Simulation summary

Task: estimate the r2SCAN result for BaMg2(SO4)3 (space group R-3c).
Answer: volume 13.6 Å³ per atom